formula; case; method; remark; ΔEf w.r.t. 0.625 CaTiO3 + 0.375 CaSnO3 (both perovskite) [meV per formula unit]
perovskite CaTiO3 with 3 Sn for Ti in 8 formula units; one quasi-random cell, stress-free; HSE06 on r2SCAN+rVV10 geometries; not checked against measurements; 38.3